Compound & Case & Method & Remark & Result \\
\hline
hydrogenated a-SiCN containing 39 atom % H (Si$_{36}$N$_{22}$C$_{28}$H$_{54}$ supercell) & reaction Si-N + NH3 → Si-NH2 + H-N of one molecule with one Si-N bond, at one 1.72 Å bond picked as typical, with the attacked Si bonded to 2 N and 2 C, and the leaving N to 3 Si at angles of 113° and 121° to the bond & r2SCAN+rVV10 & this method missed its lab check on reaction energies; the glass is a bond-switching model; other bonds change too; the attacked bond doesn't fully break & reaction energy ΔE referenced to the isolated molecule and the bare glass, negative if favorable 1.42 eV \\
clean germanium-terminated silicon (001) surface, 2×1 & reaction Al (adatom) + Ge (top layer) → Al (top layer) + Ge (adatom) (an adatom's exchange into the top layer), 2.36 nm² cell & rev-vdW-DF2//r2SCAN+rVV10 & not checked against measurements & reaction energy (negative = exothermic) 0.14 eV \\
chlorine-passivated Si(100)-2×1 surface with one chlorine atom on each dimer atom & etch step (*Si)2(*SiCl)SiCl + HCl(g) → (*Si)2SiCl2 + *SiHCl (HCl breaking the Si-Si dimer bond; doped with P; P in place of a subsurface Si, two bonds from the site), 1.18 nm² cell & rev-vdW-DF2//r2SCAN+rVV10 & not checked against measurements; a state is metallic, and so sensitive to the k-mesh; for very heavy doping, and the dopant's effect is uncertain by about 0.1 eV & energy change on forming the product from the separated reactants -0.01 eV \\
reaction SiCl2CH3* → SiClCH3* + Cl* on Ru/Si-terminated CsCl-type RuSi(110) & - & RPBE//rev-vdW-DF2 & not checked against measurements & reaction energy with each species adsorbed separately 0.51 eV \\
surface dissociation step SiH$_3$* + * → SiH$_2$* + H* on Co/Si-terminated CoSi$_2$(110) & - & rev-vdW-DF2 & not checked against measurements & reaction energy with each species adsorbed separately 0.03 eV \\
cyclo[C(CH$_2$CH$_3$)(O)CHCCHCH]_ad → CH$_3$CH$_2$C(O)CHCCHCH_ad on the (211) surface of Ir & - & optB88-vdW//rev-vdW-DF2 & not checked against measurements & reaction energy with each species adsorbed separately -0.91 eV \\
SiH$_2$CH$_3$* → SiHCH$_3$* + H* on Ru(0001) & - & optB88-vdW//rev-vdW-DF2 & not checked against measurements; a bond is so stretched that an adsorbate may be little more than its pieces & reaction energy with each species adsorbed separately -0.13 eV \\
Si$_2$H$_6$* → SiH$_3$SiH$_2$* + H* on Cu(111) & - & RPBE//rev-vdW-DF2 & not checked against measurements; an adsorbate has partly split & reaction energy with each species adsorbed separately -0.07 eV \\
surface reaction WO(OH)(ads) + H(ads) → WO(ads) + H$_2$O(ads) on W(110) & - & r2SCAN+rVV10//rev-vdW-DF2 & this method puts whole depositions too far uphill & reaction energy with each species adsorbed separately 2.29 eV \\
surface dissociation step RhF$_2$* + * → RhF* + F* on Al/Rh-terminated RhAl(110) & - & rev-vdW-DF2 & this method puts whole depositions too far uphill & reaction energy with each species adsorbed separately 0.16 eV \\
surface dissociation step CH$_3$CH$_2$CH* + * → CH$_3$CH$_2$C* + H* on Co/Si-terminated CoSi(100) & - & r2SCAN+rVV10//rev-vdW-DF2 & not checked against measurements; the slab's lower magnetic state isn't used & reaction energy with each species adsorbed separately 0.18 eV \\
reaction H$_2$* + O* → OH* + H* on Si-terminated Mo$_3$Si(110) & - & optB88-vdW//rev-vdW-DF2 & not checked against measurements & reaction energy with each species adsorbed separately 0.20 eV \\
densified amorphous SiO2 & reaction Si-O + H2O → Si-OH + H-O of one molecule with one Si-O bond, mean over 3 typical bonds & PBE0-D3(BJ) on r2SCAN+rVV10 geometries & the same calculation in r2SCAN+rVV10 missed its lab check on reaction energies; the glass is a bond-switching model; at some sites the attacked bond doesn't fully break & reaction energy ΔE referenced to the isolated molecule and the bare glass, negative if favorable 0.94 eV \\
bare C54-TiSi2(001) & etch step CCl4(g) → CCl (on 2 Si and 1 Ti) + Cl (on 1 Si and 1 Ti) + 2 Cl (each on 1 Ti) (CCl4 breaking its C-Cl bond), 1.57 nm² cell & r2SCAN+rVV10 & not checked against measurements; the surface is metastable, as it has a lower form & energy of the product relative to the separated reactants -8.27 eV \\
the reaction CH3C(CH2)NH* → CH3C(CH2)N* + H* on Si-terminated NiSi2(111) & - & r2SCAN+rVV10//rev-vdW-DF2 & not checked against measurements & reaction energy with each species adsorbed separately 0.07 eV \\
bond scission in N(CH$_3$)$_2$* yielding CH$_3$NCH$_2$* + H* on Si-terminated TiSi(210) (axes chosen so that b < c < a) & - & rev-vdW-DF2 & not checked against measurements & reaction energy with each species adsorbed separately 0.10 eV \\
surface reaction CH$_2$CH(ads) + O(ads) → C$_2$H$_2$(ads) + OH(ads) on Mo(321) & - & optB88-vdW//rev-vdW-DF2 & not checked against measurements & reaction energy with each species adsorbed separately -0.19 eV \\
a-Zr$_2$Al$_2$O$_7$ & reaction Zr-O + H2O → Zr-OH + H-O of one molecule with one Zr-O bond, at one 2.28 Å bond picked as typical, with the attacked Zr bonded to 8 O, and the leaving O to 2 Al and 2 Zr at angles of 99°, 102° and 135° to the bond & r2SCAN on r2SCAN+rVV10 geometries & the same calculation in r2SCAN+rVV10 missed its lab check on reaction energies; a learned potential made the glass; other bonds change too; the search is unsure in glasses with a metal; the attacked bond doesn't fully break & reaction energy ΔE referenced to the isolated molecule and the bare glass, negative if favorable 1.76 eV \\
reaction Al(C2H5)* → Al* + C2H5* on Al-terminated θ-CuAl2(001) & - & optB88-vdW//rev-vdW-DF2 & this method puts whole depositions too far uphill & reaction energy with each species adsorbed separately -0.26 eV \\
elementary step AlH$_3$Br* + * → AlH$_2$Br* + H* on Al$_3$Ta(110) with Al termination & - & RPBE//rev-vdW-DF2 & this method puts whole depositions too far uphill & reaction energy with each species adsorbed separately 0.05 eV \\
surface decomposition of PH$_3$* to PH$_2$* + H* on the Si termination of tetragonal-phase MoSi$_2$(112) & - & RPBE//rev-vdW-DF2 & not checked against measurements & reaction energy with each species adsorbed separately -0.85 eV \\
non-crystalline Al$_2$O$_3$ with 7.2 surface OH groups per square nanometer & reaction SiCl4 → SiCl3* + Cl*, 1.11 nm² cell & ωB97M-V//r2SCAN+rVV10 & not checked against measurements; a product has no bond to the surface, and might desorb; one patch of a glass that a learned potential made; other bonds change too; the slab has a lower form & reaction energy before product desorption, relative to the separated reactants, with the surface annealed -1.26 eV \\
otherwise H-covered Si(001)-2×1, with its top two layers of Ge & reaction Cl* + H* → HCl(g) (recombinative desorption) at neighbouring atoms of two dimers in one row (Ge-Cl and Ge-H), 2.36 nm² cell & rev-vdW-DF2//r2SCAN+rVV10 & not checked against measurements & reaction energy with products at infinite separation 1.99 eV; energy of reaction to the adsorbed products (desorption not included) 1.67 eV; desorption energy E$_{des}$ (gaseous product) 0.32 eV \\
reaction SiN* → N* + Si* on Si-terminated MnP-type RhSi(011) (axes b < a < c) & - & rev-vdW-DF2 & not checked against measurements & reaction energy with each species adsorbed separately 0.80 eV \\
B–H bond cleavage in adsorbed BH on Rh(111), leaving B* and H* & - & rev-vdW-DF2 & not checked against measurements & reaction energy with each species adsorbed separately 0.15 eV \\
reaction ScCpCl* → ScCl* + (Cp)* on Al/Sc-terminated Al3Sc(111) & - & optB88-vdW//rev-vdW-DF2 & this method puts whole depositions too far uphill & reaction energy with each species adsorbed separately 0.99 eV \\
reaction Ta(N(CH3)2)2(NH3)* → Ta(HN(CH3)2)(N(CH3)2)(NH2)* on N-terminated ε-TaN(10-11) & - & optB88-vdW//rev-vdW-DF2 & this method puts whole depositions too far uphill & reaction energy with each species adsorbed separately -0.11 eV \\
pristine Co(0001) & reaction Ru(tmm)(CO)3 → C7H5O3Ru* + H* (by C-H scission; Ru(tmm)(CO)3 = tricarbonyl(trimethylenemethane)ruthenium), 0.84 nm² cell & rev-vdW-DF2//r2SCAN+rVV10 & not checked against measurements & reaction energy from the separated reactants to the adsorbed products -2.62 eV \\
reaction Ir(acac)(CO)2* → Ir(CO)2* + acac* on Al/Ir-terminated IrAl(110) & acac: acetylacetonate & r2SCAN+rVV10//rev-vdW-DF2 & this method puts whole depositions too far uphill & reaction energy with each species adsorbed separately -0.50 eV \\
amorphous Si2N2O & reaction Si-N + HBr → Si-Br + H-N of one molecule with one Si-N bond, at one 1.73 Å bond picked for a low transition state, with the attacked Si bonded to 1 O and 3 N, and the leaving N to 3 Si at angles of 93° and 156° to the bond & rev-vdW-DF2 on r2SCAN+rVV10 geometries & the same calculation in r2SCAN+rVV10 missed its lab check on reaction energies; a learned potential made the glass; the attacked bond doesn't fully break & reaction energy ΔE referenced to the isolated molecule and the bare glass, negative if favorable 0.35 eV \\
amorphous Si$_3$N$_4$ with surface densities of 4.3 NH$_2$ and 4.3 NH per nm² & reaction SiH2I2 → SiH2I* + I*, 1.16 nm² cell & optB88-vdW//r2SCAN+rVV10 & not checked against measurements; its edge-sharing tetrahedra may be unusually reactive; one patch of a glass that a learned potential made; the slab has a lower form & reaction energy from the separated reactants to the adsorbed products -1.01 eV \\
a-Si$_4$O$_5$N$_2$ & reaction Si-N + HF → Si-F + H-N of one molecule with one Si-N bond, at one 1.84 Å bond picked for a low product, with the attacked Si bonded to 3 O and 1 N, and the leaving N to 3 Si at angles of 110° and 142° to the bond & rev-vdW-DF2 on r2SCAN+rVV10 geometries & the same calculation in r2SCAN+rVV10 missed its lab check on reaction energies; a learned potential made the glass & reaction energy ΔE referenced to the isolated molecule and the bare glass, negative if favorable -2.33 eV \\